First-principles data

Within HSE06, a complex of Mg replacing Hf and Sc replacing Hf in ferroelectric orthorhombic hafnium oxide (remark: the host may rearrange around Mg_Hf–Sc_Hf(+1)) is found to have a spin magnetic moment in the +1 charge state of 2 μB.